Calculations on orthorhombic In2SnTeO8 (Cmmm) with r2SCAN yield a phonon cutoff frequency of 803 cm^-1, a highest LO phonon frequency at Γ of 798 cm^-1, an arithmetic mean of the phonon frequencies of 373 cm^-1, a Debye temperature from the mean phonon frequency of 716 K, a maximum phonon gap width Δω_max of 0 cm^-1 and a zero-point energy of 69.4 meV atom⁻¹.

With r2SCAN, we obtain for BaSrZnN2 (I4mm) a phonon cutoff frequency of 761 cm^-1, a highest LO phonon frequency at Γ of 761 cm^-1, an arithmetic mean of the phonon frequencies of 224 cm^-1, a Debye temperature from the mean phonon frequency of 429 K, a maximum phonon gap width Δω_max of 267 cm^-1 and a zero-point energy of 41.6 meV atom⁻¹.

Calculations on tetragonal Ag6SiO4(SO4) (I4_1/amd) with r2SCAN (remark: may be too low, without LO-TO splitting) yield a phonon cutoff frequency of 1094 cm^-1.

Calculations on La5Sn3 (P63/mcm) with r2SCAN yield a phonon cutoff frequency of 139 cm^-1, an arithmetic mean of the phonon frequencies of 85 cm^-1, a Debye temperature from the mean phonon frequency of 164 K, a maximum phonon gap width Δω_max of 11 cm^-1, a zero-point energy of 15.9 meV atom⁻¹ and a specific heat at constant volume at 298 K of 0.187 kJ/(kg K).